Computed values

According to HISS, a neutral Zr-on-Al antisite defect (Zr_Al) in Al2RhZr6 in P-62m (simulation box of 27 atoms) has a N(E) within ~0.4 eV of E_F of 0.721 states/eV per atom.
At the GGA-PBEsol level, La incorporated on the Y sublattice (La_Y) in Al2Pd4YCa in P-6m2 (1 of 4 replaced) shows a N(E) within ~0.4 eV of E_F of 0.508 states/eV per atom.
According to HSE06 hybrid DFT, a neutral C interstitial (C_i) in In6Ni3Pd in P3m1 (simulation box of 30 atoms) has a N(E) within ~0.4 eV of E_F of 0.247 states/eV per atom.
According to GGA-PBEsol, Zr incorporated on the Sc sublattice (Zr_Sc) in PtRh2Sc in P4/mmm (1 of 8 replaced) has a N(E) within ~0.4 eV of E_F of 0.855 states/eV per atom.